Computed values

DFT (r2SCAN) predicts that Pd2Cu3Au (space group Cmmm) has an elastic constant C44 of 94.9 GPa, an elastic constant C55 of 94.4 GPa and an elastic constant C66 of 51.6 GPa.